Simulation summary

Ga$_4$BiSb$_3$ in P$\bar{4}$3m, #215
functional: WC
remark: doubtful: it includes the strain energy of another functional's geometry
GaSb–GaBi mixing energy (F$\bar{4}$3m endmembers as reference): 5.525 meV per atom